Simulation summary

Ta3Ru (Fm-3m, cubic) | PET-MAD-S 1.6 (machine-learned potential) | E − E(P4/mmm) 47.98 meV per atom
RhPt (Pmmn, orthorhombic) | PET-OMAD-S (machine-learned potential) | E − E(P4/mmm) -0.54 meV per atom
BaSrTe2 (R3m, rhombohedral) | PBEsol+D3(BJ) (remark: doubtful: it includes the strain energy of another functional's geometry) | E − E(P4/mmm) 36.55 meV per atom
TaNbMo2 (F-43m, cubic) | HSE06 hybrid DFT (remark: doubtful: it includes the strain energy of another functional's geometry) | E − E(P4/mmm) 82.16 meV per atom
Sr2SSe (R-3m, rhombohedral) | rSCAN (remark: doubtful: it includes the strain energy of another functional's geometry) | E − E(P4/mmm) -8.29 meV per atom
Ti2Ru (I4/mmm, tetragonal) | rev-vdW-DF2 (remark: doubtful: it includes the strain energy of another functional's geometry) | E − E(P4/mmm) -15.75 meV per atom
Sr2SeTe (R-3m, rhombohedral) | DFT (PBEsol) | E − E(P4/mmm) -25.67 meV per atom